With PBEsol, we obtain for SrCaFeSnO₆ (F-43m) a volume of 12 Å³/atom.

Calculations on P4SO6 (P21/c) (at 2 GPa) with PET-OMat-S+D3(BJ) (machine-learned potential) yield a volume of 14 Å³/atom.

Calculations on Hf3ZrSb2As2 (P-3m1) (P-3m1 order with 20% unlike pairs) with r²SCAN yield an energy of formation of -1.0 eV/atom.

With mBEEF, we obtain for In₄Al₂Sb₃As₃ (P3m1) an energy of formation of -0.3 eV/atom.